{"compound": "gas-phase dissociative electron attachment e⁻ + GaMe3(OMe2) → GaMe3⁻ + Me2O", "method": "PBE0-D3(BJ)//ωB97X-D3(BJ)", "remark": "not checked against measurements", "0 K thermochemical limit for the reaction [eV]": 0.60}
{"compound": "amorphous SiOₓ with x = 1.5 (modelled as Si44O66)", "system": "reaction Si-O + H2O → Si-OH + H-O of one molecule with one Si-O bond, at one 1.6 Å bond picked as typical, with the attacked Si bonded to 4 O, and the leaving O to 2 Si at an angle of 156° to the bond", "method": "rev-vdW-DF2 on r2SCAN+rVV10 geometries", "remark": "not checked against measurements; the glass is a bond-switching model", "energy of the pre-reaction complex relative to the gas-phase molecule and the bare glass [eV]": 0.09}
{"compound": "NiSi", "space_group": "Pnma", "system": "Ti at the Si position (Ti_{Si}), element-rich limits at μ_i = μ_i(pure element) or where a vacancy formation energy reaches zero, other compounds neglected", "method": "RPBE on r2SCAN geometries", "remark": "not checked against measurements", "E_sol(Ti), Ni-rich, μ_Ti = E_bulk(Ti) [eV]": -0.37, "E_sol(Ti), Si-rich, μ_Ti = E_bulk(Ti) [eV]": 0.56}
{"compound": "sinoite (Si2N2O)", "system": "H interstitial (H_{i}), charge -1, C1 symmetry, local vibrational mode: the 2nd highest of 2, a bend or wag of H across its bond to Si", "method": "PBEsol at r2SCAN's lattice", "remark": "may lie within the host's longitudinal optical band", "vibrational frequency in the harmonic approximation [cm-1]": 1206}
{"compound": "two-atom system of uncharged Ge and La in free space", "system": "lowest electronic state found, positive when La carries the partial positive charge", "method": "scalar-relativistic r2SCAN", "electric dipole moment at an internuclear distance of 0.7 Å [D]": 1.18, "electric dipole moment at an internuclear distance of 0.8 Å [D]": 1.61, "electric dipole moment at an internuclear distance of 0.9 Å [D]": 2.70, "electric dipole moment at an internuclear distance of 1 Å [D]": 3.83, "electric dipole moment at an internuclear distance of 1.1 Å [D]": 4.73, "electric dipole moment at an internuclear distance of 1.2 Å [D]": 5.22}
{"compound": "Ru(0001)-(2×2) with 0.25 ML of O in hcp sites", "system": "F atom (in F3S; bonded to S; one of 3 alike) of reacted SF4 (split into F3S (on Ru) and F (on Ru)), adsorption density 0.99 nm⁻²", "method": "RPBE ΔSCF on r2SCAN+rVV10 geometries", "remark": "not checked against measurements; other products may be lower", "F 1s XPS chemical shift (work function of the adsorbate-free surface added) from the average of the chemically distinct F atoms bonded to S in gas-phase SF4 [eV]": -2.70}
{"compound": "MoO2Br2* + BH2* → MoO2Br* + BH2Br* on Mo(110)", "method": "RPBE//rev-vdW-DF2", "reaction barrier referenced to the separately adsorbed reactants [eV]": 1.03}
{"compound": "amorphous In-Ga-Zn oxide (In:Ga:Zn = 1:4:1)", "system": "O atom (bonded to 2 Ga and 1 Zn; 3.03 Å from the defect) at interstitial H (charge +1; as a hydroxyl; nearest metals Ga at 2.4 Å, Ga at 2.6 Å, In at 2.6 Å, Ga at 2.8 Å and Ga at 2.9 Å)", "method": "DFT (r2SCAN)", "remark": "not checked against measurements; a learned potential made the glass; includes a lasting rearrangement of the glass; without the cell's charged background, about 0.2 eV higher per unit of positive charge; with the core hole its sign may differ", "initial-state O 1s core-level binding energy shift relative to the O average in the defect-free film [eV]": -0.32, "initial-state contribution to the O 1s binding energy shift, referenced to the same atom with no defect present [eV]": -0.05}
{"compound": "amorphous Al2O3 with 7.2 OH per nm²", "system": "reaction C4H10O3P* + H2 → BuPO3H2 + H* at a full inhibitor layer of butylphosphonic acid (bound by BuPO3H2 + OH* → PC4H10O3* + H2O; 5.4 per nm²), 1.11 nm² cell", "method": "optB88-vdW//r2SCAN+rVV10", "remark": "r2SCAN+rVV10 missed its lab check on layers' densities and losses; one patch of a glass that a learned potential made; the reference surface relaxed to a lower form; the slab has a lower form", "energy change of reaction from isolated reactants to adsorbed products [eV]": 1.55}
{"compound": "Cl2 on a distorted clean cubic TaN(100) surface", "system": "coverage 0.65 per nm², reacted: split into 2 × Cl (on Ta), 1 Cl-Cl bond opened", "method": "rev-vdW-DF2", "remark": "the same calculation in r2SCAN+rVV10 missed its lab check; the thin slab distorts; the surface is metastable, as it has a lower form", "adsorption energy with surface reaction, referenced to the gas-phase molecule (exothermic negative) [eV]": -5.54}
{"compound": "gas-phase electron-impact dissociative ionization e + Al2Cl6 → AlCl3⁺ + AlCl3 + 2e", "method": "B2GP-PLYP-D3(BJ)//ωB97X-D3(BJ)", "remark": "not checked against measurements", "0 K thermochemical limit for the reaction [eV]": 12.77}
{"compound": "freestanding (001)-oriented ZrO2 thin film 6 cation layers thick, cut from the ferroelectric orthorhombic Pca2_1 phase", "system": "polarization axis c, +1.5% applied biaxial strain, 1 OH⁻ bound to the positively poled surface and as many H⁺ to the negatively poled one per 27 Å² cell", "method": "r2SCAN+rVV10", "remark": "not checked against measurements", "relative change in interlayer spacing from the bulk value for cation layers 1 and 2 (layer 1 at the positive face of the polarisation) [%]": -4.6, "relative change in interlayer spacing from the bulk value for cation layers 2 and 3 (layer 1 at the positive face of the polarisation) [%]": -1.0, "relative change in interlayer spacing from the bulk value for cation layers 3 and 4 (layer 1 at the positive face of the polarisation) [%]": -0.8, "relative change in interlayer spacing from the bulk value for cation layers 4 and 5 (layer 1 at the positive face of the polarisation) [%]": 0.7, "relative change in interlayer spacing from the bulk value for cation layers 5 and 6 (layer 1 at the positive face of the polarisation) [%]": -1.7}
{"compound": "monoclinic P21/c phase of HfO2 with 3.12% of the O atoms removed for charge compensation and 6.25% of the cations replaced by Sr, layer by layer, in adjacent cation planes normal to the b axis of the ferroelectric phase", "system": "variable-cell relaxation to zero stress, Hf30Sr2O62 supercell", "method": "DFT (LDA)", "remark": "not checked against measurements", "shortest edge length of the pseudo-cubic unit cell [Å]": 5.053, "pseudocubic lattice parameter b_pc, with a_pc ≤ b_pc ≤ c_pc [Å]": 5.189, "longest pseudocubic lattice constant [Å]": 5.238}
{"compound": "amorphous InGaZnO_x (In/Ga/Zn molar ratio 1/1/4)", "system": "O atom (bonded to 1 In and 3 Zn; 3.45 Å from the defect) at interstitial H (charge -1; as a hydroxyl; nearest metals In at 2.5 Å, Zn at 2.7 Å, Zn at 2.7 Å, Zn at 2.7 Å and Zn at 2.7 Å)", "method": "DFT (r2SCAN)", "remark": "not checked against measurements; a learned potential made the glass; metals trap two of the electrons, and in HSE06 such forms are almost never as stable as charge +1; includes a lasting rearrangement of the glass; without the cell's charged background, about 0.2 eV higher per unit of positive charge; with the core hole its sign may differ", "initial-state O 1s core-level binding energy shift relative to the O average in the defect-free film [eV]": -0.17, "initial-state contribution to the O 1s binding energy shift, referenced to the same atom with no defect present [eV]": -0.02}
{"compound": "amorphous Y2Si2O7 network", "system": "reaction Y-O + H2O → Y-OH + H-O of one molecule with one Y-O bond, one typical site: 2.19 Å bond, attacked Y with 7 O neighbors, leaving O with 1 Si and 2 Y neighbors, angles to the bond 108° and 141°", "method": "r2SCAN+rVV10", "remark": "this method missed its lab check on reaction energies; a learned potential made the glass; other bonds change too; the search is unsure in glasses with a metal; the attacked bond doesn't fully break", "energy of reaction from the separated gas molecule and glass, negative when energetically favored [eV]": 0.20}
{"compound": "amorphous InGaZnO_x (In/Ga/Zn molar ratio 1/2/1)", "system": "O atom (bonded to 3 In and 1 Zn; 3.88 Å from the defect) at an O vacancy (charge 0; the missing O was bonded to 1 In, 1 Ga and 1 Zn; nearest metals Ga at 1.6 Å, Zn at 1.8 Å, In at 2.0 Å, Zn at 3.4 Å and Ga at 3.5 Å)", "method": "LAK on r2SCAN geometries", "remark": "such values missed their lab check; a learned potential made the glass", "nuclear quadrupole coupling constant C_Q of ¹⁷O [MHz]": -2.30}
{"compound": "Cu2O(100) with 5.6 bridging OH/nm² (model of native copper oxide)", "system": "reaction O-[C6H11]* + Hf(NMe2)4 → O-Hf(NMe2)3* + [C6H11]NMe2 (Hf(NMe2)4 = tetrakis(dimethylamido)hafnium) at a full inhibitor layer of 3-hexyne (bound by hexyne + H* → C6H11*; 2.8 per nm²), 1.43 nm² supercell, gas pressure 10 Pa", "method": "transition-state theory on r2SCAN+rVV10", "remark": "not checked against measurements; a higher saddle may lie on the way; from a constrained structure, not a true saddle; with estimated vibrations", "lg(r_net / s⁻¹) per site, competing pathways excluded, T = 150 °C": -33.2, "lg(r_net / s⁻¹) per site, competing pathways excluded, T = 250 °C": -27.9, "lg(r_net / s⁻¹) per site, competing pathways excluded, T = 350 °C": -24.3}
{"compound": "α-cristobalite SiO2(101) with 2.4 OSiMe3 and 2.4 OH per nm²", "system": "Cl atom (in BCl2; bonded to B; one of 2 alike) of reacted BCl3 (split into CH3BCl2 (with CH3 from the slab, with no bond to the surface) and Cl (on Si)), coverage 0.61 per nm²", "method": "HSE06 ΔSCF on r2SCAN+rVV10 geometries", "remark": "its lab check passed, but had no case like this; one of several forms of this termination; other products may be lower", "Cl 2p3/2 core-level binding energy (CLBE, from the surface's pre-adsorption vacuum level, aligned to one measured peak) [eV]": 205.08}
{"compound": "SiFN(CH3)2(a) → SiN(CH3)2(a) + F(a) on the Si-terminated (111) face of CoSi2", "method": "optB88-vdW//rev-vdW-DF2", "remark": "the same calculation in rev-vdW-DF2 missed its lab check", "E_a from the adsorbed reactant [eV]": 0.84}
{"compound": "S-for-Mo substitution at the CSL interface of tetragonal MoSi2(110) and TiN(111) (N-terminated)", "system": "substituting at the most open Mo lattice site, areal density one solute per 0.71 nm², 4:9 cell matching, rotation angle 0.1°, TiN in-plane strains of 0.9% and 0.6%", "method": "DFT (r2SCAN)", "remark": "not checked against measurements; an idealized interface, with no sites tried inside the TiN", "E_seg relative to a substitutional site in bulk MoSi2 (negative if bound) [eV]": -2.29}
{"compound": "low-density amorphous InGaZnO4 (5.53 g/cm³)", "system": "O atom (neighbours Ga at 1.86 Å (which has 5 O), Zn at 2.08 Å (5 O), In at 2.25 Å (5 O); 3.36 Å from the defect) at an O vacancy holding one H (charge -1; as H on metal; the missing O was bonded to 3 In and 1 Ga; nearest metals Zn at 1.4 Å, In at 1.8 Å, In at 2.3 Å, Ga at 3.0 Å and Ga at 3.5 Å)", "method": "LAK ΔSCF on r2SCAN geometries", "remark": "not checked against measurements; a learned potential made the glass; metals trap two of the electrons, and in HSE06 such forms are almost never as stable as charge +1; includes a lasting rearrangement of the glass; without the cell's charged background, about 0.2 eV higher per unit of positive charge", "O 1s core-level binding energy shift relative to the O average in the defect-free film [eV]": -1.28}
{"compound": "β-Si3N4", "system": "O interstitial (O_{i}), charge -1, spin 1/2, about Cs symmetry, nucleus: Si with 1 O at 1.76 Å and 4 N at 1.77 to 1.92 Å, 1.76 Å from the atom with the most spin", "method": "DD-PBE0 on HSE06 geometries", "remark": "this charge is never the stable one", "integrated spin magnetization in the atom's Voronoi volume [electrons]": -0.011}
{"compound": "a free-standing (11-20) film of 10 cation layers cut from wurtzite (P63mc) AlN", "system": "with 4 H2O taken up on each face per 27 Å² cell", "method": "r2SCAN+rVV10", "remark": "not checked against measurements", "mean metal–ligand bond length of surface NH species attached to 3 metal centres [Å]": 1.89, "Bader group charge averaged over surface NH species with 3-fold cation coordination [e]": -1.61, "⟨q_Bader⟩ of surface NH3 not bound to cations [e]": 0.06, "average bond length of 3-fold coordinated surface O [Å]": 1.80, "average Bader charge of surface O_3c [e]": -1.69, "mean cation–OH bond distance for 1-fold coordinated OH at the surface [Å]": 1.71}
{"compound": "zinc-blende GaAs", "space_group": "F-43m", "system": "O on As's site, charge +1", "method": "DFT (r2SCAN)", "remark": "such values missed their lab check; one k-point can split like atoms by about 0.3 eV", "As 3d binding-energy shift from the defect-free crystal in the initial-state approximation (average of 3 atoms 3.6 Å from the defect center) [eV]": 0.17, "As 3d binding-energy shift from the defect-free crystal in the initial-state approximation (average of 6 atoms 3.9 Å from the defect center) [eV]": 0.26, "As 3d binding-energy shift from the defect-free crystal in the initial-state approximation (average of 3 atoms 4.5 Å from the defect center) [eV]": 0.38}
{"compound": "gaseous AlHI", "system": "name: hydridoiodoaluminium", "method": "ωB97M-V//ωB97X-D3(BJ)", "E(cation//cation) − E(cation//neutral) [eV]": -0.87, "anion relaxation energy (E_relaxed − E_neutral geometry) [eV]": -0.55}
{"compound": "hydrogen interstitial (H_i) in a-In-Ga-Zn-O with In:Ga:Zn = 3:1:2", "method": "HSE06 (relaxed in HSE06)", "remark": "a learned potential made the glass; not checked against measurements; the RPA puts such levels lower in energy; some of its traps are shallow in r2SCAN, and may ionise in a larger cell", "standard deviation among samples of the (+1/-1) adiabatic transition level, each charge's most stable site [eV]": 0.15}
{"compound": "pristine W(110)", "system": "tetrakis(dimethylamido)hafnium adsorbed on a full inhibitor layer of (diethylamino)trimethylsilane (bound by SiMe3(NEt2) → SiC7H18N* + ½ H2; 2.0 per nm²), A = 1.48 nm² per cell", "method": "transition-state theory on optB88-vdW//r2SCAN+rVV10", "remark": "not checked against measurements; its electronic state is in doubt; with estimated vibrations", "molecular desorption activation energy from the local Arrhenius slope at 250 °C [eV]": 0.91, "log10 of the first-order rate constant for molecular desorption in s⁻¹ at 150 °C": 8.2, "log10 of the first-order rate constant for molecular desorption in s⁻¹ at 250 °C": 10.3, "log10 of the first-order rate constant for molecular desorption in s⁻¹ at 350 °C": 11.7}
{"compound": "Y,Ta:Hf0.5Zr0.5O2, orthorhombic Pbcn, 3.12% Y + 3.12% Ta on cation sites", "system": "zero pressure, one Hf15Zr15YTaO64 SQS", "method": "r2SCAN+rVV10", "remark": "not checked against measurements", "calculated E_gap (counting any defect levels) [eV]": 4.75}
{"compound": "gas-phase dissociative ionization e⁻ + Ti(NH2)2(NMe2) → Ti(NH2)2⁺ + NMe2 + 2 e⁻", "method": "B2GP-PLYP-D3(BJ)//ωB97X-D3(BJ)", "remark": "not checked against measurements", "0 K thermochemical limit for the reaction [eV]": 10.01}
{"compound": "vapor-phase CF3CH2CHF2 splitting into neutral CF3CH2 and CHF2 fragments", "system": "parent molecule: 1,1,1,3,3-pentafluoropropane", "method": "PBE0-D3(BJ)//ωB97X-D3(BJ)", "remark": "not checked against measurements", "D_0 [eV]": 3.87}
{"compound": "ZrCp(NMe2)3 adsorbed on Si(100)-(2×1), with one OH and one H on each dimer, and every OH on the same side of the row", "system": "coverage 0.85 per nm², intact", "method": "r2SCAN+rVV10", "remark": "at best metastable, as a reacted form is lower in r2SCAN+rVV10", "net QTAIM charge of the adsorbate [e]": 0.11, "adsorption-induced vacuum level shift [eV]": -0.46}
{"compound": "Cl on O's site in a stack of orthorhombic Hf0.5Zr0.5O2 between W(001) electrodes with 6.0 more O per nm²", "system": "1.5 Å from the outermost atomic plane of the electrode at interface 1, coordinated by 1 W and 2 Zr, 7.5×10¹³ cm⁻²", "method": "hybrid DFT (HSE06)", "remark": "one site in one model; the defect moves or rebonds away from this site", "Bader electron transfer from the defect to the electrode": 0.45, "Bader effective charge of the Cl atom (negative = electrons gained) [e]": -0.72}